At the HISS level, the (100) surface plane of HfZrAs2S2 (Imm2, no. 44) (3.6 Å thick) (remark: doubtful: it includes the strain energy of another functional's geometry) shows a surface energy of 1.06 J/m².

At the hybrid DFT (HSE06) level, the (010) surface plane of GaAlB2P4 (Cm, no. 8) (8.7 Å thick) (remark: doubtful: it includes the strain energy of another functional's geometry) shows a surface energy of 0.96 J/m².